DFT results

[PET-MAD-S 1.6 (machine-learned potential)] ScBS3 [R-3c]: average volume per atom = 19.3 A^3/atom
[HSE06] tetragonal Ta₂Pd [I4/mmm] (remark: without LO-TO splitting): maximum zone-center phonon frequency (no LO-TO splitting) = 172 1/cm
[SCAN+rVV10] Cs4OBrI [I4mm]: calculated minimum vertical band gap = 0.970 eV
[PET-OMat-S+D3(BJ) (machine-learned potential)] trigonal Mg₃Cd₂ZnSe₆ [P3m1] (remark: without LO-TO splitting): maximum zone-center phonon frequency (no LO-TO splitting) = 318 1/cm
[PBEsol] cubic RbNa₂Bi [Fm-3m] (remark: without LO-TO splitting): maximum zone-center phonon frequency (no LO-TO splitting) = 135 1/cm
[r²SCAN] FrIrF6 [R-3]: crystal density = 5.931 g/cm^3, ⟨dNN⟩ = 2.052 Å, c = 8.083 Å, average nearest-neighbor distance at the 6-coordinate Ir site = 1.891 Å
[PBEsol] cubic PtAlSn [F-43m]: average volume per atom = 19.4 A^3/atom
[PBEsol] rhombohedral KAg₂RhF₆ [R-3]: calculated minimum vertical band gap = 1.538 eV